Calculated properties

* Be2SnGeP4 [I-4, No. 82]: strained cells' levels (r2SCAN, without spin-orbit coupling) CBM deformation potential E_def 1.6 eV
* Ca3YPd4 [Pm, No. 6]: r2SCAN, intrinsic part, bands filled at 300 K r2SCAN SHC 59 ħ/e S/cm
* Ag4HfTe4 [I-42m]: r2SCAN+rVV10 calculated minimum vertical gap between the valence and conduction bands 2.01 eV
* KNdO2 [R-3m]: HSE06, on the structure from r2SCANh, of the electrons alone, at long wavelengths n_HSE06 1.825, optical birefringence from the HSE06 hybrid functional 0.166
* ScAsS [P21/m, No. 11]: r2SCAN meta-GGA magnetic moment per atom 0.00 μ_B/atom
* AlTiN2 [P4/mmm, No. 123]: r2SCAN meta-GGA TDDFT absorption depth at 30.4 nm 13.2 nm, TDDFT absorption depth at 58.4 nm 6.4 nm, TDDFT reflectance at 30.4 nm 1.57 %, TDDFT reflectance at 58.4 nm 25.6 %
* K2Cu(CO3)2 [Fdd2, No. 43]: r2SCAN+U elastic shear modulus 15 GPa, Young modulus 40 GPa
* Sc3GeN2 [P63/mmc, No. 194]: r2SCAN meta-GGA ρ(300 K) for 8 nm × 8 nm wire (r2SCAN, SOC-corrected where applicable) 40.7 micro-ohm cm, r2SCAN Drude scattering time τ of electrons at room temperature, including any SOC correction 11.1 fs, electrical resistivity due to phonon scattering at 77 K in the Ziman approximation, using r2SCAN with any correction for spin-orbit interaction 6.84 micro-ohm cm, Drude plasma energy at the r2SCAN level, with any correction for the spin-orbit interaction 3.64 eV, d ln ρ_e-ph/dT at room temperature (r2SCAN, SOC-corrected where applicable) 0.356 % per K, ratio of the resistivity along the least conductive direction to that along the most conductive 9.51
* CaMg2As2 [P-3m1, No. 164]: DD-RSH-CAM with spin-orbit coupling calculated excess of the smallest direct bandgap over the fundamental bandgap at the DD-RSH-CAM level 0.59 eV
* CuHg2AlTe4 [I-4, No. 82], temperature: 300: Boltzmann equation in r2SCAN+rVV10 direction-averaged lattice thermal conductivity κ_L at room temperature from dispersion-corrected r2SCAN 1.18 W/m-K, lattice thermal conductivity along the least conductive direction at room temperature (BTE, r2SCAN) 1.13 W/m-K, lattice thermal conductivity anisotropy ratio κ_max/κ_min at room temperature (BTE, r2SCAN) 1.13, r2SCAN Boltzmann-equation mean phonon linewidth relative to frequency at room temperature 4.30 %, proportion of κ_L due to wave-like phonon tunnelling at room temperature (Boltzmann equation, r2SCAN) 6.00 %
* NbAl2 (013) surface [Pnma, No. 62]: r2SCAN meta-GGA workfunction 4.51 eV
* SnP4O12 [Pbcn, No. 60]: r2SCAN meta-GGA magnetic moment per atom 0.00 μ_B/atom
* CoRu3 (0001) surface [P63/mmc, No. 194]: r2SCAN meta-GGA surface formation energy 2.58 J/m²
* Ni2Rh [Immm, No. 71]: r2SCAN meta-GGA calculated energy band gap 0.00 eV
* Pr2Tb3Ga4 [Pnma], wavelength: 633, thickness: 10: r2SCAN+rVV10 volume-normalized absorption cross-section of a small spherical particle in water, averaged over λ = 400–700 nm 21.7 μm² per μm³, volume-normalized absorption cross-section of a small spherical particle in water, averaged over λ = 700–1350 nm 5.5 μm² per μm³, average interband ε_2 from 800 to 2500 nm 37.6
* La3RhSe2 [Immm, No. 71]: r2SCAN meta-GGA elastic shear modulus 28 GPa, Young modulus 74 GPa